Calculated properties

rev-vdW-DF2 predicts that an adatom of Au on free-standing monolayer h-BN (remark: the conduction band edge is a weakly bound state; such values missed their lab check) has a donor ionization energy (+/0) of 4.65 eV and a (0/-) defect level below the bottom of the conduction band of 1.86 eV.

r2SCAN predicts that a Zn atom (with a share of the trapped electrons; neighbours O at 1.98, 2.20 and 2.23 Å; nearest metal Ga at 2.42 Å; 1.77 Å from the defect) at an O vacancy (charge 0; the missing O was bonded to 1 Ga and 2 Zn; nearest metals Ga at 1.4 Å, Zn at 1.8 Å, Ga at 2.9 Å, Zn at 3.1 Å and Ga at 3.8 Å) in InGaZnO4 in a low-density amorphous state at 5.53 g/cm³ (remark: such values missed their lab check; a learned potential made the glass) has a zinc-67 quadrupolar coupling C_Q of -32.3 MHz and an electric field gradient asymmetry parameter of 0.13.

r²SCAN on r²SCAN+rVV10 geometries predicts that one CO molecule in phosphorus-doped oxide (PSG) with 1 P per 8 Si (Si32P4O74 cell) (at the migration bottleneck of one glass model, inside a ring with 8 Si and 8 O members, centred 1.76 Å from the nearest atom before gas insertion, tightest contact 2.41 Å from guest C to host O) (remark: not checked against measurements; the glass is a bond-switching model) has an Ea for permeation (highest transition state on the easiest route through the glass vs. the free gas) of 1.34 eV and an overall diffusion barrier along the optimal minimum-energy path (MEP) through the glass, referenced to the lowest-energy site of 1.40 eV.

harmonic transition-state theory on RPBE//rev-vdW-DF2 predicts that the reaction SiH3OCH(CH3)2* → SiH2OCH(CH3)2* + H* on Si-terminated C49-TiSi2(021) (axes a < c < b) (remark: the barrier may be too low, as DFT didn't follow the whole path; the reactant is unbound in this method, so this means little) has a log₁₀ of the forward rate constant kf (s⁻¹) at 200 °C of 10.6, a log₁₀ of the forward rate constant kf (s⁻¹) at 300 °C of 10.8 and a log₁₀ of the forward rate constant kf (s⁻¹) at 400 °C of 11.0.

RPBE predicts that the Al vacancy on Al-terminated D023 Al3Zr(112) (ideal bulk truncation, energetically most favorable termination) (remark: the same calculation in r2SCAN missed its lab check on pure metals' adatoms; a lower path may exist) has an Em (⊥ [-110]) of 1.34 eV and a diffusion activation energy normal to [-110], including the defect formation energy, for the stoichiometric crystal at 300 °C of 2.51 eV.

r²SCAN+rVV10 on rev-vdW-DF2 geometries predicts that an ordered monolayer of the thiol C10H5F17S (R-SH → RS* + ½ H2, R = 1H,1H,2H,2H-perfluorodecyl) on clean Ru(0001) (coverage 3.17 molecules nm⁻², 2 per surface cell) (remark: this kind of calculation missed its lab check; such changes were mostly too negative) has a Φ_coated − Φ_uncoated of -0.39 eV.

B2GP-PLYP-D3(BJ)//ωB97X-D3(BJ) gives vapor-phase NbF5(AsH3) splitting into neutral NbF5 and AsH3 fragments (remark: not checked against measurements) a bond dissociation energy D_0 of 0.49 eV.

r2SCAN predicts that antipolar o-Hf0.5Zr0.5O2 (Pbca) containing 12.5% La and 6.25% Si on a cation basis plus compensating V_O on 3.12% of the O sublattice (0 GPa, Hf13Zr13La4Si2O62 quasirandom supercell, single configuration) (remark: not checked against measurements) has a minimum pseudocubic lattice parameter of 5.092 Å, a middle pseudocubic lattice parameter of 5.160 Å and a longest pseudocubic axis of 5.308 Å.